DFT results

HISS gives an O vacancy in amorphous InGaZnO4 (cooled at 270 K/ps) (Fermi level at the conduction band minimum, against ½O2) (remark: a learned potential made the glass; not checked against measurements) a standard deviation over samples of the formation energy at the most stable site (charge +2) of 0.27 eV.
r2SCAN on r2SCAN+rVV10 geometries predicts that a surface Al atom (bonded to 6 Al, and to N of the adsorbate; 0.6 Å above the adsorbate-free surface's top heavy atom; one of 2 alike) beside intact adsorbed Sn(NMe2)4 on uncovered (111) face of aluminum (surface coverage 0.91 nm⁻²) (remark: partly dissociated, with a bond stretched by over 18%; at best metastable, as a reacted form is lower) has a Bader charge of Al (ground state) of 0.84 e and a Bader charge of Al (with the core hole, counting its charge) of -0.33 e.
transition-state theory on PBEsol with r2SCAN+rVV10's prefactor gives a single Mg adatom on Pt(100) (remark: the same calculation in r2SCAN+rVV10 missed its lab check on barriers) a rate per path of hopping in the easiest direction (25 °C) of 0.72 s⁻¹, a rate per path of hopping in the easiest direction (100 °C) of 280 s⁻¹, a rate per path of hopping in the easiest direction (250 °C) of 250000 s⁻¹ and a rate per path of hopping in the easiest direction (400 °C) of 1.1e+07 s⁻¹.
HSE06 (relaxed in HSE06) predicts that H interstitial in amorphous In-Al-O (In:Al = 2:1) (Fermi energy at EC, chemical potential set by ½H2) (remark: a learned potential made the glass; not checked against measurements; some of its traps are shallow in r2SCAN, and may ionise in a larger cell) has a standard deviation over sites of the formation energy (charge -1) of 0.41 eV.
r2SCAN-D4//rev-vdW-DF2 predicts that solid Pr(phen)(S2CNEt2)3 (molecular crystal, space group P21/c, 4 formula units per primitive cell) (remark: the same calculation in rev-vdW-DF2 missed its lab check on differences between like compounds) has a static sublimation energy (no vibrations) of 242.9 kJ/mol, a sublimation enthalpy at 298 K (estimated as the static energy minus 2RT) of 237.9 kJ/mol and a D4 dispersion part of the static sublimation energy of 137.2 kJ/mol.
DD-PBE0 on HSE06 geometries predicts that Cl_C–Mg_Si in 4H-SiC in No. 186 (4H polytype, charge 0, spin 1/2, on the hexagonal site of C and the quasi-cubic site of Si, about C1 symmetry, nucleus: C with 4 Si at 1.85 to 1.90 Å, 4.36 Å from the atom with the most spin) has an isotropic ¹³C hyperfine coupling a of 28.2 MHz, an axial ¹³C hyperfine coupling b (A∥ = a + 2b) of 1.03 MHz and a net spin on the atom (in its Voronoi cell) of 0.013 electrons.
PBEsol gives the band of the Ru-C stretch of CH bonded to two C and Ru (mixed with the skeletal bend at CH bonded to two C and Ru; one mode per cell) at the reacting site after the step RuCp2 → Ru(C5H5)* + C5H5* on O/Ru(0001) at θ = 1/4 ML, hcp hollow sites, (2×2) (in-plane cell area of 1.0 nm²) (remark: such values missed their lab check in r2SCAN+rVV10; the product may have lower forms) a harmonic wavenumber of 401 cm-1.
PBEsol + non-self-consistent spin-orbit coupling on rescaled r2SCAN geometries predicts that a freestanding (100) thin film (t = 0.69 nm) of NbAs in No. 109 (4 atomic planes, ordered array of 2.4 Cl adatoms per nm² on the upper surface, at 300 K, current flow in the [010] direction) (remark: not checked against measurements; a slightly lower magnetic state may exist) has a ballistic conductance per width of 3.04 G₀/nm, a ballistic conductance per cross-sectional area of 0.342 ×10¹⁵ S/m², a ratio to the bulk's ballistic conductance per area of 7.38 and a ratio to the bulk's conductivity (at the same constant relaxation time) of 3.69.